oxygen-vacancy–hydrogen complex near the interface of Al2SiO5-capped GaN(0001), 1.1 Å into the amorphous Al2SiO5 from interface 2, the N face, (000-1), of GaN against Al2SiO5
functional: DFT (r2SCAN)
remark: one site in one model; not checked against measurements
hydrogen binding energy relative to the interstitial 2.8 Å inside amorphous Al2SiO5, with the Fermi level at the GaN conduction band minimum (positive if bound): 0.17 eV